Relaxed structures from a DFT study of these cases:
- a Ge dangling bond (backed by two O and one Ge) with B in place of the Ge near the interface of GeO2 on Ge(001) (model 2)
- a Ge dangling bond (backed by two O and one Ge) near the interface of GeO2 on Ge(001) (model 2)

They can include metastable forms and reference structures, such as a clean host or a free molecule. Learned potentials proposed many of the starting structures, and made any amorphous part.

A periodic cell (BGe123H3O64), relaxed in r2SCAN:
191
Lattice="11.3532 0 0 0 11.3532 0 -0.3471 0.6245 28.2975" pbc="T T T"
O 11.106 2.537 0.083
Ge 4.547 4.319 0.085
O 6.184 8.197 0.107
Ge 7.633 1.69 0.187
O 0.598 8.364 0.154
O 3.933 9.773 0.348
O 9.852 10.188 0.874
O 9.54 4.554 1.004
Ge 5.19 8.974 1.342
Ge 2.889 5.719 1.4
Ge 5.845 2.844 1.547
Ge 11.049 9.022 1.538
Ge 8.377 5.741 1.644
Ge 8.698 11.358 1.633
Ge 2.225 0.762 1.745
Ge 0.367 2.46 1.757
Ge 1.357 4.44 2.844
Ge 4.111 7.289 2.845
Ge 6.894 10.168 2.818
Ge 9.786 7.336 2.863
Ge 4.174 1.656 2.953
Ge 1.276 10.233 3.005
Ge 9.911 1.519 3.129
Ge 6.957 4.399 3.078
Ge 11.244 5.881 4.249
Ge 2.711 8.709 4.307
Ge 8.307 8.71 4.286
Ge 5.564 0.2 4.351
Ge 8.447 3.012 4.427
Ge 2.794 3.132 4.373
Ge 5.537 5.925 4.37
Ge 11.257 0.145 4.58
Ge 1.281 7.295 5.741
Ge 6.975 1.613 5.807
Ge 1.383 1.664 5.813
Ge 4.143 4.523 5.838
Ge 9.879 4.472 5.771
Ge 6.988 7.305 5.795
Ge 4.152 10.115 5.761
Ge 9.733 10.077 5.822
Ge 2.77 0.214 7.203
Ge 8.381 0.197 7.238
Ge -0.062 3.067 7.221
Ge 5.574 3.07 7.214
Ge 2.699 5.919 7.228
Ge 8.433 5.878 7.186
Ge 5.568 8.726 7.214
Ge 11.201 8.678 7.201
Ge 4.166 1.639 8.645
Ge 9.84 1.636 8.622
Ge 7.007 4.48 8.628
Ge 4.145 7.319 8.643
Ge 1.287 10.161 8.575
Ge 1.317 4.479 8.68
Ge 9.828 7.26 8.662
Ge 6.972 10.15 8.665
Ge 8.431 3.068 10.041
Ge 8.398 8.696 10.048
Ge 2.711 8.773 10
Ge 5.586 0.254 10.077
Ge 2.741 3.045 10.087
Ge -0.106 5.869 10.114
Ge 5.575 5.885 10.06
Ge -0.093 11.572 10.054
Ge 1.338 7.357 11.447
Ge 9.834 10.115 11.445
Ge 4.12 10.185 11.43
Ge 1.315 1.631 11.527
Ge 7.015 1.691 11.492
Ge 9.818 4.439 11.538
Ge 4.175 4.459 11.513
Ge 6.976 7.31 11.501
Ge 5.505 8.763 12.84
Ge 8.395 11.525 12.821
Ge 8.395 5.886 12.935
Ge 2.765 5.961 12.856
Ge -0.093 8.721 12.896
Ge 2.783 11.585 12.932
Ge -0.114 3.02 12.987
Ge 5.617 3.091 12.987
Ge 6.865 10.235 14.23
Ge 9.744 1.514 14.328
Ge 1.312 4.615 14.269
Ge 9.872 7.288 14.332
Ge 4.165 7.355 14.348
Ge 1.397 10.074 14.312
Ge 4.246 1.586 14.401
Ge 7.043 4.502 14.471
Ge 2.907 3.29 15.515
Ge 8.205 8.663 15.471
Ge 0.065 11.589 15.657
Ge 8.252 2.81 15.751
Ge 5.889 6.323 15.797
Ge 2.726 8.666 15.847
Ge -0.15 5.876 15.854
Ge 5.747 11.623 15.941
O 7.099 7.541 16.29
H 3.745 4.139 16.477
Ge 1.325 1.99 16.707
O 8.961 9.618 16.795
Ge 10.052 3.964 16.93
Ge 1.155 7.383 17.331
Ge 4.15 10.072 17.269
O 5.179 6.17 17.431
O 0.078 2.976 17.53
Ge 7.191 1.54 17.64
Ge -0.13 10.395 17.868
O 5.785 2.708 18.059
O 0.208 8.684 18.11
B 8.672 10.062 18.064
Ge 2.637 0.593 18.22
O 9.202 4.275 18.46
O 4.551 8.867 18.574
O 1.758 6.449 18.728
O 7.449 9.934 18.651
O 9.711 10.652 18.738
Ge 5.229 7.257 18.813
O 1.111 11.167 19.176
O 3.276 1.871 19.278
Ge 4.952 2.329 19.529
O 6.734 7.549 19.674
O 4.357 6.248 19.973
O 5.659 0.826 20.103
Ge 9.868 4.161 20.056
Ge 7.286 9.116 20.204
O 10.817 5.624 20.288
Ge 1.21 5.789 20.258
O 10.855 2.747 20.392
O 1.915 4.185 20.545
O 5.115 3.506 20.791
O 8.822 8.907 20.981
Ge 0.976 11.197 21.013
O 8.48 3.922 21.075
Ge 5.024 5.192 21.199
Ge 0.949 2.948 21.349
O 6.347 9.929 21.432
O 10.675 10.958 21.383
O 1.671 1.363 21.479
O 1.583 6.8 21.638
O 1.951 9.89 21.579
Ge 5.738 11.539 21.712
O 6.532 5.763 21.855
Ge 9.653 9.826 22.221
O 3.995 8.196 22.28
Ge 7.888 4.834 22.425
O 3.885 5.298 22.518
O 4.234 11.223 22.534
O 6.516 1.384 22.686
Ge 2.991 6.777 22.667
Ge 3.319 9.761 22.661
O 0.493 3.463 22.947
O 9.215 5.836 22.943
O 10.366 8.535 23.14
O 8.69 10.859 23.251
O 7.418 3.84 23.767
Ge 9.319 7.315 23.85
O 7.671 7.93 23.977
O 0.648 11.087 24.129
Ge 6.71 2.306 24.151
H 1.38 10.455 24.299
O 2.626 6.9 24.375
O 2.859 9.681 24.371
Ge 0.901 3.23 24.625
O 2.557 2.676 24.739
Ge 8.456 11.171 24.96
O 7.875 1.459 25.138
O 5.323 2.713 25.116
O 0.662 4.804 25.301
O 10.198 7.073 25.32
Ge 3.299 8.226 25.302
O 5.05 8.22 25.308
Ge 6.778 8.482 25.387
O -0.126 2.09 25.465
O 7.135 10.189 25.57
Ge 0.127 11.719 25.671
Ge 3.804 2.706 25.956
O 9.878 11.042 25.977
Ge 10.777 5.669 26.159
O 9.376 4.678 26.518
O 7.468 7.531 26.676
O 2.457 8.251 26.813
O 1.284 11.283 26.918
O 3.821 1.274 26.972
O 3.515 4.116 26.961
H 6.635 1.83 27.202
O 5.288 6.127 27.643
O 0.221 6.321 27.561
Ge 1.307 7.63 28.028
Ge 2.637 11.765 27.968
Ge 9.159 3.886 28.072
Ge 6.571 7.233 28.154

A periodic cell (BGe123H3O64, charge +1, net moment 1 μB), relaxed in r2SCAN:
191
Lattice="11.3532 0 0 0 11.3532 0 -0.3471 0.6245 28.2975" pbc="T T T"
O 11.103 2.537 0.083
Ge 4.55 4.322 0.088
O 6.176 8.194 0.111
Ge 7.632 1.689 0.183
O 0.607 8.376 0.16
O 3.918 9.762 0.363
O 9.851 10.19 0.877
O 9.535 4.546 1.012
Ge 5.186 8.971 1.347
Ge 2.89 5.724 1.399
Ge 5.844 2.841 1.546
Ge 11.048 9.023 1.54
Ge 8.374 5.738 1.645
Ge 8.696 11.359 1.631
Ge 2.216 0.758 1.749
Ge 0.362 2.46 1.757
Ge 1.356 4.441 2.839
Ge 6.892 10.167 2.818
Ge 4.17 1.652 2.948
Ge 4.109 7.286 2.851
Ge 9.784 7.333 2.862
Ge 1.271 10.231 3.012
Ge 9.907 1.518 3.131
Ge 6.954 4.395 3.079
Ge 11.242 5.878 4.247
Ge 5.559 0.198 4.349
Ge 2.707 8.706 4.31
Ge 8.303 8.706 4.283
Ge 8.443 3.009 4.429
Ge 2.792 3.129 4.369
Ge 5.534 5.92 4.371
Ge 11.252 0.143 4.582
Ge 1.277 7.289 5.742
Ge 6.971 1.608 5.806
Ge 1.381 1.661 5.811
Ge 4.139 4.517 5.836
Ge 9.877 4.469 5.771
Ge 6.986 7.301 5.793
Ge 4.149 10.112 5.762
Ge 9.728 10.072 5.821
Ge 2.764 0.21 7.202
Ge 8.375 0.189 7.237
Ge -0.064 3.062 7.219
Ge 5.57 3.064 7.212
Ge 2.695 5.911 7.226
Ge 8.43 5.874 7.184
Ge 5.565 8.719 7.212
Ge 11.195 8.672 7.199
Ge 4.162 1.634 8.644
Ge 9.835 1.629 8.617
Ge 7.003 4.475 8.624
Ge 4.14 7.311 8.639
Ge 1.281 10.155 8.573
Ge 1.314 4.473 8.68
Ge 9.825 7.255 8.663
Ge 6.97 10.14 8.665
Ge 8.431 3.065 10.035
Ge 2.704 8.763 9.995
Ge 5.582 0.246 10.072
Ge 2.737 3.037 10.087
Ge -0.109 5.864 10.113
Ge 5.569 5.876 10.056
Ge 8.394 8.688 10.051
Ge -0.106 11.562 10.051
Ge 1.331 7.352 11.447
Ge 4.115 10.175 11.42
Ge 1.3 1.626 11.519
Ge 7.015 1.686 11.48
Ge 9.815 4.433 11.536
Ge 4.168 4.455 11.512
Ge 6.969 7.295 11.501
Ge 9.825 10.107 11.452
Ge 5.489 8.746 12.832
Ge 8.385 11.528 12.823
Ge 8.394 5.875 12.94
Ge 2.758 5.956 12.856
Ge -0.102 8.71 12.9
Ge 2.756 11.559 12.911
Ge -0.115 3.02 12.987
Ge 5.62 3.079 12.976
Ge 6.873 10.201 14.214
Ge 9.767 1.487 14.328
Ge 1.308 4.613 14.277
Ge 4.157 7.345 14.349
Ge 9.862 7.28 14.342
Ge 1.384 10.065 14.317
Ge 4.201 1.597 14.355
Ge 7.012 4.505 14.474
Ge 2.91 3.296 15.521
Ge 8.205 8.652 15.493
Ge 8.372 2.899 15.73
Ge 0.083 11.586 15.681
Ge 5.876 6.33 15.81
Ge 2.694 8.636 15.842
Ge -0.142 5.89 15.865
Ge 5.562 11.47 15.864
O 7.088 7.541 16.311
H 3.774 4.137 16.466
Ge 1.342 1.995 16.723
O 8.96 9.625 16.8
Ge 10.102 4.003 17.006
Ge 6.986 1.573 17.273
Ge 4.047 10.041 17.312
O 5.157 6.178 17.436
Ge 1.137 7.388 17.367
O 0.104 2.975 17.563
Ge -0.123 10.412 17.895
O 5.787 2.711 18.02
O 0.197 8.699 18.14
B 8.666 10.108 18.054
Ge 2.626 0.601 18.259
O 9.203 4.24 18.509
O 4.541 8.874 18.594
O 7.439 10.012 18.642
O 1.753 6.449 18.745
O 9.7 10.722 18.715
Ge 5.234 7.264 18.818
O 1.115 11.178 19.199
O 3.331 1.839 19.311
Ge 5.004 2.317 19.533
O 6.76 7.582 19.623
O 4.372 6.265 19.982
O 5.773 0.849 20.089
Ge 9.877 4.146 20.111
Ge 7.293 9.148 20.181
O 10.825 5.615 20.299
Ge 1.218 5.779 20.282
O 10.874 2.735 20.415
O 1.928 4.174 20.545
O 5.173 3.533 20.743
O 8.836 8.937 20.937
O 8.497 3.894 21.13
Ge 0.981 11.197 21.054
Ge 5.053 5.208 21.199
Ge 0.969 2.945 21.373
O 6.35 9.929 21.423
O 10.674 10.965 21.378
O 1.694 1.361 21.49
O 1.947 9.873 21.587
O 1.601 6.788 21.654
Ge 5.762 11.546 21.706
O 6.568 5.787 21.822
Ge 9.646 9.829 22.213
O 4.012 8.192 22.267
Ge 7.891 4.842 22.452
O 3.913 5.292 22.515
O 4.221 11.233 22.455
Ge 3.337 9.758 22.648
O 6.5 1.397 22.697
Ge 3.016 6.772 22.675
O 0.515 3.479 22.961
O 9.224 5.832 22.968
O 10.361 8.533 23.12
O 8.674 10.859 23.235
O 7.355 3.872 23.783
Ge 9.328 7.321 23.863
O 7.681 7.936 23.984
O 0.667 11.094 24.116
Ge 6.703 2.312 24.168
H 1.403 10.47 24.29
O 2.649 6.904 24.378
O 2.893 9.692 24.361
Ge 0.907 3.235 24.645
O 2.559 2.671 24.755
Ge 8.46 11.178 24.95
O 7.898 1.473 25.124
O 5.323 2.684 25.149
O 0.67 4.808 25.32
O 10.22 7.088 25.324
Ge 3.313 8.237 25.305
O 5.063 8.219 25.313
Ge 6.788 8.493 25.394
O -0.13 2.088 25.461
O 7.133 10.204 25.56
Ge 0.134 11.717 25.66
Ge 3.8 2.7 25.978
O 9.886 11.03 25.953
Ge 10.782 5.68 26.171
O 9.377 4.692 26.521
O 7.478 7.546 26.685
O 2.453 8.267 26.804
O 1.287 11.278 26.907
O 3.818 1.273 27
O 3.511 4.117 26.971
H 6.632 1.825 27.201
O 5.293 6.125 27.64
O 0.222 6.332 27.574
Ge 1.313 7.642 28.028
Ge 2.627 11.754 27.975
Ge 9.158 3.887 28.07
Ge 6.571 7.235 28.154

A periodic cell (BGe123H3O64, charge +1, net moment 1 μB), relaxed in r2SCAN:
191
Lattice="11.3532 0 0 0 11.3532 0 -0.3471 0.6245 28.2975" pbc="T T T"
O 11.093 2.499 0.059
Ge 4.554 4.328 0.098
O 6.192 8.174 0.11
Ge 7.616 1.651 0.179
O 0.631 8.365 0.158
O 3.957 9.769 0.311
O 9.844 10.156 0.872
O 9.521 4.487 1.016
Ge 5.185 8.956 1.327
Ge 2.89 5.683 1.445
Ge 5.842 2.824 1.537
Ge 11.05 9.001 1.532
Ge 8.38 5.705 1.634
Ge 8.691 11.329 1.623
Ge 2.226 0.742 1.739
Ge 0.358 2.429 1.732
Ge 1.35 4.391 2.848
Ge 4.111 7.275 2.845
Ge 9.791 7.3 2.842
Ge 6.89 10.138 2.806
Ge 4.173 1.633 2.942
Ge 1.276 10.211 2.992
Ge 9.906 1.494 3.109
Ge 6.953 4.374 3.069
Ge 11.241 5.845 4.234
Ge 5.558 0.17 4.333
Ge 2.703 8.686 4.296
Ge 8.304 8.671 4.258
Ge 8.443 2.983 4.408
Ge 2.786 3.088 4.369
Ge 5.533 5.899 4.354
Ge 11.25 0.118 4.556
Ge 1.276 7.261 5.719
Ge 4.147 10.087 5.743
Ge 1.374 1.621 5.797
Ge 6.971 1.58 5.782
Ge 9.874 4.439 5.752
Ge 4.135 4.492 5.812
Ge 6.987 7.272 5.771
Ge 9.728 10.043 5.787
Ge 2.757 0.174 7.182
Ge -0.07 3.028 7.193
Ge 5.566 3.037 7.181
Ge 8.425 5.843 7.16
Ge 2.693 5.883 7.199
Ge 11.191 8.645 7.168
Ge 5.563 8.689 7.184
Ge 8.375 11.509 7.202
Ge 1.281 10.111 8.549
Ge 4.152 1.607 8.606
Ge 9.829 1.593 8.584
Ge 1.309 4.442 8.642
Ge 6.996 4.445 8.592
Ge 9.819 7.233 8.626
Ge 4.143 7.277 8.607
Ge 6.969 10.109 8.629
Ge 2.737 3.016 10.049
Ge 8.417 3.027 9.993
Ge 5.566 5.844 10.028
Ge 2.706 8.714 9.967
Ge 8.384 8.656 10.019
Ge -0.107 11.526 10.011
Ge 5.572 11.566 10.019
Ge -0.116 5.836 10.061
Ge 6.982 1.656 11.426
Ge 1.336 7.29 11.409
Ge 4.128 10.13 11.372
Ge 9.821 10.074 11.408
Ge 1.302 1.596 11.463
Ge 4.162 4.431 11.486
Ge 9.802 4.413 11.468
Ge 6.964 7.262 11.476
Ge 8.359 11.505 12.748
Ge -0.099 8.657 12.831
Ge 5.489 8.71 12.814
Ge 2.776 11.528 12.834
Ge -0.118 3.018 12.893
Ge 5.601 3.048 12.943
Ge 8.385 5.827 12.903
Ge 2.752 5.909 12.856
Ge 9.736 1.521 14.185
Ge 1.396 10.034 14.201
Ge 6.899 10.167 14.174
Ge 4.188 1.558 14.309
Ge 1.312 4.526 14.255
Ge 9.895 7.207 14.281
Ge 4.128 7.332 14.345
Ge 6.983 4.476 14.451
Ge 8.245 8.591 15.417
Ge 0.006 11.556 15.447
Ge 2.795 3.118 15.541
Ge 8.376 2.881 15.686
Ge -0.12 5.815 15.827
Ge 5.854 6.312 15.799
Ge 2.672 8.665 15.816
Ge 5.551 11.432 15.796
O 7.102 7.503 16.21
H 3.646 3.958 16.503
Ge 1.222 1.802 16.775
O 8.85 9.449 16.868
Ge 10.085 3.971 16.999
Ge 10.506 10.023 17.119
Ge 7.021 1.496 17.183
Ge 1.097 7.39 17.305
Ge 3.998 10.127 17.262
O 0.031 2.882 17.543
O 5.241 6.239 17.482
O 0.009 8.7 17.883
O 5.992 2.622 18.127
Ge 2.579 0.572 18.354
O 9.244 4.26 18.528
O 4.613 8.995 18.523
O 9.929 11.115 18.533
O 1.729 6.627 18.782
Ge 5.318 7.413 18.792
B 8.714 10.899 18.828
O 3.33 2.049 19.049
O 7.561 10.624 19.281
Ge 4.98 2.342 19.528
O 6.864 7.878 19.543
O 1.495 11.091 19.468
O 4.483 6.467 20.013
Ge 9.954 4.175 20.118
O 5.423 0.809 20.252
O 10.862 5.671 20.316
Ge 1.251 5.879 20.305
O 10.987 2.788 20.411
Ge 7.297 9.252 20.496
O 1.99 4.284 20.554
O 5.2 3.631 20.659
Ge 5.124 5.297 21.148
O 8.89 9.067 21.109
O 8.613 3.894 21.186
Ge 1.13 11.281 21.164
Ge 1.058 3.039 21.402
O 10.774 11.039 21.39
O 1.8 1.482 21.635
O 6.683 5.847 21.7
O 1.674 6.869 21.68
O 6.289 9.997 21.684
Ge 5.657 11.628 21.888
O 1.907 9.96 21.964
Ge 7.958 4.905 22.436
O 4.046 8.299 22.417
Ge 9.81 9.957 22.352
O 4.022 5.383 22.493
O 6.513 1.536 22.698
Ge 3.085 6.835 22.713
O 4.247 11.296 22.843
Ge 3.338 9.819 22.927
O 0.56 3.63 22.964
O 9.268 5.924 22.954
O 10.448 8.601 23.225
O 8.783 10.98 23.325
O 7.359 3.988 23.782
Ge 9.368 7.383 23.895
O 7.725 8.014 24.003
Ge 6.712 2.43 24.191
O 0.535 11.028 24.183
O 2.713 6.865 24.423
H 1.192 10.328 24.356
Ge 0.925 3.295 24.638
O 2.853 9.662 24.614
O 2.572 2.714 24.746
Ge 8.457 11.27 25.026
O 7.875 1.563 25.16
O 5.334 2.809 25.17
O -0.122 2.12 25.4
O 0.683 4.831 25.391
O 10.219 7.097 25.371
Ge 3.353 8.163 25.42
O 5.105 8.214 25.352
Ge 6.82 8.536 25.423
O 7.135 10.258 25.584
Ge 0.107 11.765 25.713
Ge 3.8 2.743 25.98
O 9.842 11.162 26.09
Ge 10.758 5.676 26.21
O 9.352 4.676 26.519
O 7.517 7.57 26.698
O 2.545 8.081 26.942
O 1.28 11.324 26.933
O 3.832 1.294 26.97
O 3.472 4.131 27
H 6.597 1.772 27.213
O 5.311 6.107 27.629
O 0.15 6.31 27.647
Ge 2.659 11.772 27.965
Ge 9.141 3.845 28.057
Ge 6.589 7.218 28.147
Ge 1.29 7.575 28.1

A periodic cell (BGe123H3O64, charge +2), relaxed in r2SCAN:
191
Lattice="11.3532 0 0 0 11.3532 0 -0.3471 0.6245 28.2975" pbc="T T T"
O 11.1 2.538 0.081
Ge 4.55 4.325 0.082
O 6.177 8.2 0.114
Ge 7.632 1.688 0.173
O 0.597 8.367 0.161
O 3.91 9.761 0.373
O 9.847 10.187 0.875
O 9.531 4.545 1.01
Ge 5.181 8.969 1.348
Ge 2.888 5.716 1.405
Ge 5.843 2.838 1.538
Ge 11.04 9.019 1.539
Ge 8.369 5.736 1.64
Ge 8.691 11.357 1.624
Ge 2.206 0.753 1.746
Ge 0.355 2.458 1.754
Ge 1.35 4.436 2.84
Ge 6.888 10.167 2.815
Ge 4.165 1.649 2.939
Ge 4.106 7.283 2.851
Ge 9.777 7.33 2.86
Ge 1.265 10.226 3.009
Ge 9.9 1.515 3.127
Ge 6.949 4.391 3.075
Ge 11.236 5.875 4.244
Ge 5.553 0.197 4.344
Ge 2.701 8.702 4.307
Ge 8.297 8.704 4.278
Ge 8.438 3.006 4.424
Ge 2.787 3.123 4.364
Ge 5.53 5.916 4.366
Ge 11.245 0.139 4.577
Ge 1.271 7.286 5.738
Ge 6.966 1.604 5.803
Ge 1.375 1.657 5.804
Ge 4.135 4.513 5.83
Ge 9.871 4.466 5.767
Ge 6.98 7.298 5.788
Ge 4.143 10.111 5.757
Ge 9.722 10.069 5.816
Ge 2.757 0.206 7.197
Ge 8.371 0.185 7.233
Ge -0.069 3.058 7.212
Ge 5.565 3.061 7.206
Ge 2.69 5.906 7.22
Ge 8.425 5.873 7.178
Ge 5.56 8.717 7.205
Ge 11.189 8.67 7.195
Ge 4.155 1.631 8.635
Ge 9.833 1.625 8.612
Ge 6.998 4.474 8.616
Ge 4.134 7.31 8.631
Ge 1.274 10.152 8.569
Ge 1.308 4.469 8.672
Ge 9.819 7.252 8.658
Ge 6.965 10.134 8.661
Ge 8.431 3.067 10.025
Ge 5.565 5.876 10.047
Ge 8.391 8.684 10.05
Ge 2.696 8.758 9.988
Ge 5.574 0.242 10.062
Ge 2.732 3.034 10.079
Ge -0.112 5.861 10.105
Ge -0.112 11.557 10.052
Ge 1.321 7.351 11.441
Ge 4.11 10.169 11.409
Ge 1.299 1.627 11.517
Ge 7.01 1.687 11.459
Ge 9.816 4.431 11.53
Ge 4.155 4.462 11.501
Ge 6.963 7.288 11.5
Ge 9.818 10.103 11.454
Ge 5.478 8.737 12.825
Ge 8.372 11.537 12.813
Ge 8.403 5.875 12.94
Ge 2.749 5.959 12.854
Ge -0.109 8.704 12.9
Ge 2.743 11.537 12.905
Ge -0.113 3.022 12.986
Ge 5.622 3.086 12.95
Ge 6.881 10.186 14.198
Ge 9.775 1.47 14.315
Ge 4.186 1.622 14.321
Ge 1.304 4.618 14.281
Ge 1.375 10.053 14.323
Ge 4.148 7.343 14.351
Ge 9.858 7.281 14.353
Ge 6.986 4.518 14.463
Ge 2.904 3.301 15.527
Ge 8.204 8.653 15.508
Ge 8.446 2.955 15.706
Ge 0.072 11.566 15.686
Ge 5.865 6.344 15.821
Ge 5.45 11.354 15.835
Ge -0.135 5.9 15.88
Ge 2.67 8.611 15.85
O 7.08 7.55 16.323
H 3.77 4.122 16.488
Ge 1.33 1.984 16.699
O 8.95 9.64 16.806
Ge 6.748 1.728 16.934
Ge 10.126 4.036 17.067
O 5.146 6.188 17.442
Ge 1.124 7.389 17.412
Ge 3.965 10.013 17.374
O 0.101 2.956 17.56
Ge -0.122 10.425 17.917
O 5.912 2.724 18.102
B 8.658 10.148 18.051
O 0.184 8.71 18.167
Ge 2.603 0.62 18.263
O 9.211 4.222 18.558
O 4.528 8.872 18.628
O 7.427 10.089 18.637
O 9.692 10.773 18.701
O 1.756 6.461 18.783
Ge 5.244 7.265 18.833
O 3.345 1.926 19.203
O 1.119 11.189 19.21
Ge 5.011 2.305 19.571
O 6.786 7.619 19.583
O 4.397 6.261 19.995
O 5.687 0.799 20.107
Ge 9.906 4.124 20.16
Ge 7.298 9.183 20.166
O 10.846 5.601 20.323
Ge 1.239 5.774 20.324
O 10.924 2.719 20.403
O 1.962 4.174 20.569
O 5.212 3.537 20.743
O 8.854 8.981 20.894
Ge 1.012 11.192 21.081
O 8.549 3.849 21.197
Ge 5.092 5.212 21.211
Ge 1.007 2.931 21.382
O 6.351 9.923 21.426
O 10.703 10.967 21.383
O 1.764 1.356 21.456
O 2.002 9.871 21.567
O 1.629 6.77 21.7
Ge 5.76 11.532 21.745
O 6.627 5.792 21.773
Ge 9.651 9.837 22.205
O 4.034 8.171 22.294
Ge 7.913 4.842 22.475
O 3.964 5.278 22.535
O 4.257 11.203 22.554
O 6.507 1.431 22.667
Ge 3.051 6.748 22.716
Ge 3.352 9.731 22.682
O 0.511 3.438 22.961
O 9.24 5.832 22.997
O 10.358 8.532 23.101
O 8.67 10.866 23.216
O 7.3 3.902 23.792
Ge 9.333 7.332 23.877
O 7.686 7.946 23.987
O 0.687 11.121 24.098
Ge 6.701 2.317 24.164
H 1.398 10.468 24.28
O 2.693 6.859 24.419
O 2.85 9.647 24.372
Ge 0.906 3.236 24.652
O 2.561 2.679 24.753
Ge 8.468 11.187 24.936
O 7.919 1.487 25.097
O 5.319 2.642 25.152
O 0.654 4.821 25.288
O 10.23 7.11 25.337
Ge 3.319 8.219 25.335
O 5.067 8.254 25.314
Ge 6.794 8.508 25.399
O -0.123 2.092 25.48
O 7.14 10.22 25.551
Ge 0.143 11.719 25.652
O 9.897 11.023 25.93
Ge 3.797 2.696 25.981
Ge 10.782 5.687 26.168
O 9.376 4.699 26.516
O 7.48 7.557 26.688
O 2.466 8.254 26.835
O 1.291 11.258 26.896
O 3.808 1.275 27.009
O 3.516 4.121 26.964
H 6.632 1.818 27.193
O 5.286 6.136 27.636
O 0.232 6.315 27.575
Ge 1.307 7.633 28.041
Ge 2.618 11.747 27.974
Ge 9.157 3.89 28.063
Ge 6.568 7.24 28.152
